Calculated properties

formula & case & method & ⟨d(O–Ga)⟩ (defect O, 3 neighbors, 64-site cell, 1 k-point) [Å] \\
\hline
zincblende GaAs & As-O pair (As_Ga–O_As), charge +1, C3v symmetry & RPBE at r2SCAN's lattice & 2.013 \\